Q: What does rev-vdW-DF2 on r2SCAN+rVV10 geometries give for the reaction La-O + H2O → La-OH + H-O of one molecule with one La-O bond in La₂Hf₂O₇ glass (bond length 2.5 Å, site chosen for a low product, attacked atom La (7 O), leaving atom O (2 Hf, 1 La, at 105° and 108° to the bond)) (remark: barely checked against measurements; a learned potential made the glass; other bonds change too; probably about 0.2 eV too low, to judge by coupled cluster on molecules; the search is unsure in glasses with a metal; the attacked bond doesn't fully break; the energy may include a settling of the glass)?
A: The energy of the activated complex relative to the free gas and the bare glass is 0.00 eV.

Task: estimate the r2SCAN on r2SCAN+rVV10 geometries result for the reaction Al-O + H2 → Al-H + H-O of one molecule with one Al-O bond in Al₂SiO₅ glass (for one 1.92 Å Al–O bond chosen for its low-energy transition state, attacked Al coordinated by 5 O, leaving O by 3 Al, Al–O–Al angles 124° and 127° to that bond) (remark: barely checked against measurements; a learned potential made the glass; probably about 0.2 eV too low, to judge by coupled cluster on molecules; the search is unsure in glasses with a metal).
Answer: energy of the activated complex relative to the free gas and the bare glass 0.74 eV and barrier height from the molecule's lowest-energy configuration adjacent to the bond 0.83 eV

Q: What does PBE0-D3(BJ) on r2SCAN+rVV10 geometries give for the reaction Si-O + H2S → Si-SH + H-O of one molecule with one Si-O bond in hydrogen-free silicon oxycarbide glass with 9 atomic percent carbon (simulated as Si₄₂C₁₀O₆₄) (for one representative 1.63 Å Si–O bond, attacked Si coordinated by 4 O, leaving O by 2 Si, Si–O–Si angle 134°) (remark: barely checked against measurements; the glass is a bond-switching model; probably about 0.2 eV too low, to judge by coupled cluster on molecules)?
A: The energy of the activated complex relative to the free gas and the bare glass is 2.39 eV and the barrier height from the molecule's lowest-energy configuration adjacent to the bond is 2.91 eV.

Task: estimate the rev-vdW-DF2 on r2SCAN+rVV10 geometries result for the reaction Si-O + CH3OH → Si-OCH3 + H-O of one molecule with one Si-O bond in a-SiO₂ with OH:Si = 1:6 (Si₃₆O₇₅H₆ cell) (for one 1.63 Å Si–O bond chosen for its low-energy transition state, attacked Si coordinated by 4 O, leaving O by 2 Si, Si–O–Si angle 136°) (remark: barely checked against measurements; the glass is a bond-switching model; probably about 0.2 eV too low, to judge by coupled cluster on molecules).
Answer: energy of the activated complex relative to the free gas and the bare glass 0.43 eV

Task: estimate the r2SCAN+rVV10 result for the reaction Se-Se + H2 → Se-H + H-Se of one molecule with one Se-Se bond in As₂Se₃ glass (at one typical 2.36 Å bond, attacked Se bonded to 1 Se and 1 As, leaving Se bonded to 1 Se and 1 As at 108° to the bond) (remark: barely checked against measurements; a learned potential made the glass; other bonds change too; probably about 0.2 eV too low, to judge by coupled cluster on molecules).
Answer: energy of the activated complex relative to the free gas and the bare glass 1.50 eV and barrier height from the molecule's lowest-energy configuration adjacent to the bond 0.95 eV

Task: estimate the rev-vdW-DF2 on r2SCAN+rVV10 geometries result for the reaction Hf-O + NH3 → Hf-NH2 + H-O of one molecule with one Hf-O bond in Hf₂Si₂O₅N₂ glass (one typical scissile bond (2.03 Å), attack at Hf bearing 5 O and 1 N, leaving-group O attached to 1 Si and 2 Hf at 84° and 131° to the scissile bond) (remark: barely checked against measurements; a learned potential made the glass; other bonds change too; probably about 0.2 eV too low, to judge by coupled cluster on molecules; the search is unsure in glasses with a metal; the attacked bond doesn't fully break).
Answer: energy of the activated complex relative to the free gas and the bare glass 1.92 eV

Task: estimate the r2SCAN+rVV10 result for the etch step (*O)SiF3 + Cl(g) → *O• + SiClF3(g) (Cl• breaking the last Si-O back bond, from the Si side; once the site has reacted with 1 HF) on α-quartz SiO₂(0001) carrying 9.7 F per nm² (1.44 nm² surface cell) (remark: this method missed its lab check on barriers; semilocal DFT tends to lower or remove radicals' barriers; without the halogen atom's spin-orbit coupling).
Answer: relative energy of the transition state, with the separated reactants as zero 1.13 eV

Q: What does PBE0-D3(BJ) on r2SCAN+rVV10 geometries give for the reaction Zn-O + NH3 → Zn-NH2 + H-O of one molecule with one Zn-O bond in ZnSnO₃ glass (scission of one typical 1.91 Å bond, first shell of attacked Zn: 4 O, of departing O: 2 Zn + 1 Sn, O-centered angles involving this bond 103° and 117°) (remark: barely checked against measurements; a learned potential made the glass; other bonds change too; probably about 0.2 eV too low, to judge by coupled cluster on molecules; the search is unsure in glasses with a metal; includes a lasting rearrangement of the glass)?
A: The energy of the activated complex relative to the free gas and the bare glass is 1.32 eV.

Task: estimate the r2SCAN+rVV10 result for the reaction Ca-O + NH3 → Ca-NH2 + H-O of one molecule with one Ca-O bond in amorphous CaMgSi2O6 (at one 2.38 Å bond picked for a low transition state, with the attacked Ca bonded to 5 O, and the leaving O to 1 Si and 3 Ca at angles of 112°, 118° and 136° to the bond) (remark: barely checked against measurements; a learned potential made the glass; other bonds change too; probably about 0.2 eV too low, to judge by coupled cluster on molecules; the search is unsure in glasses with a metal).
Answer: energy of the activated complex relative to the free gas and the bare glass 0.80 eV and barrier height from the molecule's lowest-energy configuration adjacent to the bond 0.84 eV

Q: What does PBE0-D3(BJ) on r2SCAN+rVV10 geometries give for the reaction Hf-O + NH3 → Hf-NH2 + H-O of one molecule with one Hf-O bond in HfAl₂O₅ glass (scission of one 1.96 Å bond chosen for its low-energy product, with 6 O around the attacked hafnium and 2 Hf subtending 139° at the leaving oxygen) (remark: barely checked against measurements; a learned potential made the glass; other bonds change too; probably about 0.2 eV too low, to judge by coupled cluster on molecules; the search is unsure in glasses with a metal; leaves out any barrier to the bond's final parting)?
A: The energy of the activated complex relative to the free gas and the bare glass is 1.85 eV.

Task: estimate the rev-vdW-DF2//r2SCAN+rVV10 result for the reaction O-H* + SnMe(NMe2)3 → O-Sn(NMe2)3* + CH4 (first ligand exchange) on hydroxylated rutile SnO₂(110) with terminal OH at 4.7 nm⁻² and bridging OH at 4.7 nm⁻² (1.29 nm² surface cell) (remark: r2SCAN+rVV10 missed its lab check on barriers; a barrierless path may exist; a lower path may exist; sensitive to the slab's thickness).
Answer: ΔE‡ measured from the infinitely separated reactants 0.48 eV

Q: What does rev-vdW-DF2 on r2SCAN+rVV10 geometries give for the reaction Ge-Se + H2O → Ge-OH + H-Se of one molecule with one Ge-Se bond in amorphous GeSe2 (at one 2.4 Å bond picked as typical, with the attacked Ge bonded to 4 Se, and the leaving Se to 2 Ge at an angle of 101° to the bond) (remark: barely checked against measurements; a learned potential made the glass; probably about 0.2 eV too low, to judge by coupled cluster on molecules; the highest of 2 saddles)?
A: The energy of the activated complex relative to the free gas and the bare glass is 1.02 eV and the barrier height from the molecule's lowest-energy configuration adjacent to the bond is 1.38 eV.

Task: estimate the PBE0-D3(BJ) on r2SCAN+rVV10 geometries result for the reaction W-O + HBr → W-Br + H-O of one molecule with one W-O bond in WO₃ glass (minimum from a search over such bonds) (remark: barely checked against measurements; a learned potential made the glass; its cells are open ones, with large voids; probably about 0.2 eV too low, to judge by coupled cluster on molecules; the search is unsure in glasses with a metal; the molecule may have easier ways to react; the attacked bond doesn't fully break).
Answer: energy of the activated complex relative to the free gas and the bare glass -0.05 eV

Q: What does r2SCAN on r2SCAN+rVV10 geometries give for the reaction Ta-O + HBr → Ta-Br + H-O of one molecule with one Ta-O bond in Ta₂O₅ glass (for one 2.01 Å Ta–O bond chosen for its low-energy transition state, attacked Ta coordinated by 5 O, leaving O by 3 Ta, Ta–O–Ta angles 100° and 141° to that bond) (remark: barely checked against measurements; a learned potential made the glass; probably about 0.2 eV too low, to judge by coupled cluster on molecules; the search is unsure in glasses with a metal; the attacked bond doesn't fully break)?
A: The energy of the activated complex relative to the free gas and the bare glass is 1.06 eV and the barrier height from the molecule's lowest-energy configuration adjacent to the bond is 0.30 eV.

Task: estimate the r2SCAN on r2SCAN+rVV10 geometries result for the reaction B-O + CH3OH → B-OCH3 + H-O of one molecule with one B-O bond in borophosphosilicate glass with three B and two P to 14 Si (modelled as Si28B6P4O75) (at one 1.35 Å bond picked as typical, with the attacked B bonded to 3 O, and the leaving O to 1 B and 1 Si at an angle of 149° to the bond) (remark: barely checked against measurements; the glass is a bond-switching model; probably about 0.2 eV too low, to judge by coupled cluster on molecules; the attacked bond doesn't fully break; the energy may include a settling of the glass).
Answer: energy of the activated complex relative to the free gas and the bare glass 1.57 eV

Q: What does r2SCAN on r2SCAN+rVV10 geometries give for the reaction Al-O + NH3 → Al-NH2 + H-O of one molecule with one Al-O bond in LaAlO₃ glass (averaged over 3 representative bonds) (remark: barely checked against measurements; a learned potential made the glass; probably about 0.2 eV too low, to judge by coupled cluster on molecules; the search is unsure in glasses with a metal; at some sites the attacked bond doesn't fully break; at some sites it includes a lasting rearrangement of the glass)?
A: The energy of the activated complex relative to the free gas and the bare glass is 2.39 eV.

Q: What does rev-vdW-DF2 on r2SCAN+rVV10 geometries give for the reaction Ti-O + H2S → Ti-SH + H-O of one molecule with one Ti-O bond in TiO₂ glass (one representative bond, d(Ti–O) = 2.17 Å, forming ∠Ti–O–Ti = 102° and 112°, attacked Ti bound to 6 O, leaving O to 3 Ti) (remark: barely checked against measurements; a learned potential made the glass; other bonds change too; probably about 0.2 eV too low, to judge by coupled cluster on molecules; the search is unsure in glasses with a metal; the attacked bond doesn't fully break; includes a lasting rearrangement of the glass)?
A: The energy of the activated complex relative to the free gas and the bare glass is 3.82 eV.

Q: What does r2SCAN+rVV10 give for the reaction Si-C + CH3OH → Si-OCH3 + H-C of one molecule with one Si-C bond in amorphous SiBCN with 8 at.% H (Si₂₈B₂₄N₅₄C₈H₁₀ model) (single typical site: bond length 1.9 Å, Si under attack with 3 N and 1 C neighbors, departing C with 2 B and 2 Si neighbors and angles to the bond of 99°, 107° and 119°) (remark: barely checked against measurements; the glass is a bond-switching model; other bonds change too; this glass's gap and easiest reactions may be those of defects; probably about 0.2 eV too low, to judge by coupled cluster on molecules; the highest of 2 saddles)?
A: The energy of the activated complex relative to the free gas and the bare glass is 6.05 eV.

Task: estimate the r2SCAN on r2SCAN+rVV10 geometries result for the reaction Si-O + CH3OH → Si-OCH3 + H-O of one molecule with one Si-O bond in Si₃₂P₄O₇₄ supercell representing PSG with Si/P = 8 (for one representative 1.61 Å Si–O bond, attacked Si coordinated by 4 O, leaving O by 2 Si, Si–O–Si angle 132°) (remark: barely checked against measurements; the glass is a bond-switching model; probably about 0.2 eV too low, to judge by coupled cluster on molecules).
Answer: energy of the activated complex relative to the free gas and the bare glass 2.09 eV and barrier height from the molecule's lowest-energy configuration adjacent to the bond 2.35 eV

Task: estimate the rev-vdW-DF2 on r2SCAN+rVV10 geometries result for the reaction Zn-O + H2S → Zn-SH + H-O of one molecule with one Zn-O bond in InGaZnO₄ glass (minimum from a search over such bonds) (remark: barely checked against measurements; a learned potential made the glass; probably about 0.2 eV too low, to judge by coupled cluster on molecules; the search is unsure in glasses with a metal; the molecule may have easier ways to react; the attacked bond doesn't fully break).
Answer: energy of the activated complex relative to the free gas and the bare glass 1.36 eV

Task: estimate the r2SCAN+rVV10 result for the reaction C=C + HBr → C(Br)-CH of one molecule with one C=C bond in hydrogenated amorphous carbon (a-C:H) with 36% H (modelled as C96H54) (at one 1.35 Å bond picked for a low transition state, with the attacked C bonded to 1 H and 2 C, and the double bond's other C to 1 H and 2 C at angles of 118° and 125° to the bond) (remark: barely checked against measurements; the glass is a bond-switching model; probably about 0.2 eV too low, to judge by coupled cluster on molecules; the highest of 2 saddles).
Answer: energy of the activated complex relative to the free gas and the bare glass 0.34 eV

Q: What does rev-vdW-DF2 on r2SCAN+rVV10 geometries give for the reaction Nb-O + HF → Nb-F + H-O of one molecule with one Nb-O bond in Nb₂O₅ glass (one representative bond, d(Nb–O) = 1.9 Å, forming ∠Nb–O–Nb = 106° and 131°, attacked Nb bound to 6 O, leaving O to 3 Nb) (remark: barely checked against measurements; a learned potential made the glass; probably about 0.2 eV too low, to judge by coupled cluster on molecules; the search is unsure in glasses with a metal; the attacked bond doesn't fully break)?
A: The energy of the activated complex relative to the free gas and the bare glass is 0.24 eV.

Q: What does PBE0-D3(BJ) on r2SCAN+rVV10 geometries give for the reaction Si-O + CH3OH → Si-OCH3 + H-O of one molecule with one Si-O bond in OSG (SiCOH) with one methyl group per Si atom (modeled as Si₂₂C₂₂O₃₃H₆₆) (for one representative 1.62 Å Si–O bond, attacked Si coordinated by 3 O and 1 C, leaving O by 2 Si, Si–O–Si angle 132°) (remark: barely checked against measurements; the glass is a bond-switching model; probably about 0.2 eV too low, to judge by coupled cluster on molecules)?
A: The energy of the activated complex relative to the free gas and the bare glass is 1.61 eV and the barrier height from the molecule's lowest-energy configuration adjacent to the bond is 2.10 eV.

Task: estimate the PBE0-D3(BJ) on r2SCAN+rVV10 geometries result for the reaction Hf-O + H2S → Hf-SH + H-O of one molecule with one Hf-O bond in amorphous HfO2 (at one 2.08 Å bond picked for a low transition state and for a low product, with the attacked Hf bonded to 6 O, and the leaving O to 3 Hf at angles of 106° and 147° to the bond) (remark: barely checked against measurements; a learned potential made the glass; other bonds change too; probably about 0.2 eV too low, to judge by coupled cluster on molecules; the search is unsure in glasses with a metal; the highest of 2 saddles; the attacked bond doesn't fully break; a higher saddle may lie on the way).
Answer: energy of the activated complex relative to the free gas and the bare glass 1.22 eV and barrier height from the molecule's lowest-energy configuration adjacent to the bond 1.07 eV

Q: What does r2SCAN on r2SCAN+rVV10 geometries give for the reaction Si-CH3 + HBr → Si-Br + CH4 of one molecule with one Si-CH3 bond in organosilica glass (SiCOH) with Si:CH3 = 3:1 (model composition Si₃₀C₁₀O₅₅H₃₀) (for one 1.84 Å Si–C bond selected for low product energy, attacked Si coordinated by 3 O and 1 C, leaving C by 3 H and 1 Si, at 111°, 111° and 111° to the breaking bond) (remark: barely checked against measurements; the glass is a bond-switching model; probably about 0.2 eV too low, to judge by coupled cluster on molecules)?
A: The energy of the activated complex relative to the free gas and the bare glass is 1.92 eV and the barrier height from the molecule's lowest-energy configuration adjacent to the bond is 2.14 eV.

Task: estimate the r2SCAN on r2SCAN+rVV10 geometries result for the reaction Si-O + CH3OH → Si-OCH3 + H-O of one molecule with one Si-O bond in amorphous SiOCN with 11% H (modelled as Si40O40N18C10H14) (at one 1.64 Å bond picked as typical, with the attacked Si bonded to 2 O and 2 C, and the leaving O to 2 Si at an angle of 120° to the bond) (remark: barely checked against measurements; the glass is a bond-switching model; other bonds change too; probably about 0.2 eV too low, to judge by coupled cluster on molecules; the attacked bond doesn't fully break).
Answer: energy of the activated complex relative to the free gas and the bare glass 2.38 eV and barrier height from the molecule's lowest-energy configuration adjacent to the bond 2.79 eV

Q: What does rev-vdW-DF2 on r2SCAN+rVV10 geometries give for the reaction Hf-O + CH3OH → Hf-OCH3 + H-O of one molecule with one Hf-O bond in HfSiO₄ glass (one representative bond, d(Hf–O) = 2.02 Å, forming ∠Hf–O–Hf = 113° and 147°, attacked Hf bound to 6 O, leaving O to 3 Hf) (remark: barely checked against measurements; a learned potential made the glass; other bonds change too; probably about 0.2 eV too low, to judge by coupled cluster on molecules; the search is unsure in glasses with a metal; the attacked bond doesn't fully break)?
A: The energy of the activated complex relative to the free gas and the bare glass is 1.10 eV.

Task: estimate the r2SCAN on r2SCAN+rVV10 geometries result for the reaction Si-O + CH3OH → Si-OCH3 + H-O of one molecule with one Si-O bond in porous organosilicate glass (SiCOH) with two methyl groups to three Si (modelled as Si27C18O45H54) (lowest found in a search over such bonds) (remark: barely checked against measurements; the glass is a bond-switching model; probably about 0.2 eV too low, to judge by coupled cluster on molecules).
Answer: energy of the activated complex relative to the free gas and the bare glass 1.02 eV

Task: estimate the PBE0-D3(BJ) on r2SCAN+rVV10 geometries result for the reaction Si-H + CH3OH → Si-OCH3 + H2 of one molecule with one Si-H bond in amorphous SiC:H with a hydrogen content of 42 at.% (simulation cell Si₄₀C₄₄H₆₀) (representative 1.48 Å bond, attacked Si with 1 H, 1 C and 2 Si neighbours, leaving H with 1 Si neighbours) (remark: barely checked against measurements; the glass is a bond-switching model; probably about 0.2 eV too low, to judge by coupled cluster on molecules).
Answer: energy of the activated complex relative to the free gas and the bare glass 2.59 eV and barrier height from the molecule's lowest-energy configuration adjacent to the bond 2.53 eV

Task: estimate the HSE06-D3(BJ)//r2SCAN+rVV10 with a ωB97M-V cluster correction result for the etch step (*O)2(*SiCl)SiCl + Cl(g) → (*O)(*SiCl)SiCl2 + *O• (Cl• breaking the Si-O back bond, from the Si side; O inserted in two of its back bonds) on Si(100)-(2×1):Cl with one Cl on each dimer atom (1.18 nm² surface cell) (remark: r2SCAN+rVV10 missed its lab check on barriers; a lower path may exist; any barrier to the etchant's arrival is left out; its electronic state is in doubt; other bonds change too; semilocal DFT tends to lower or remove radicals' barriers; the saddle covers only a later part of the step; without the halogen atom's spin-orbit coupling).
Answer: relative energy of the transition state, with the separated reactants as zero -0.49 eV

Task: estimate the r2SCAN+rVV10 result for the etch step Br(g) → Br (on its neighbour Ge), with none of the surface's bonds parted (the first reaction of Br• near the Ge-Ge back bond of (*Ge)GeBr3; once the site has reacted with 2 HBr) on Ge(100)-(2×1):H with one H on each dimer atom (1.28 nm² surface cell) (remark: this method missed its lab check on barriers; a barrierless path may exist; a lower path may exist; another bond may react more easily; its electronic state is in doubt; semilocal DFT tends to lower or remove radicals' barriers; the etchant has already bound at the start; the saddle may be that of another motion; without the halogen atom's spin-orbit coupling).
Answer: relative energy of the transition state, with the separated reactants as zero -0.82 eV

Q: What does rev-vdW-DF2 on r2SCAN+rVV10 geometries give for the reaction Si-O + HBr → Si-Br + H-O of one molecule with one Si-O bond in La₂Si₂O₇ glass (for one 1.66 Å Si–O bond chosen for its low-energy transition state, attacked Si coordinated by 4 O, leaving O by 2 Si, Si–O–Si angle 123°) (remark: barely checked against measurements; a learned potential made the glass; other bonds change too; probably about 0.2 eV too low, to judge by coupled cluster on molecules; the search is unsure in glasses with a metal; the highest of 2 saddles)?
A: The energy of the activated complex relative to the free gas and the bare glass is 1.26 eV.